bare Mo(110), surface Mo atom (bonded to 10 Mo, and to Ga and Cl of the adsorbate; 0.1 Å above the adsorbate-free surface's top heavy atom) beside reacted GaCl3 (split into Ga (on Mo) and 3 × Cl (on Mo)), coverage 0.89 per nm²; r2SCAN on r2SCAN+rVV10 geometries (remark: other products may be lower); Bader charge of Mo (ground state) 0.12 e; Bader charge of Mo (with the core hole, counting its charge) -0.32 e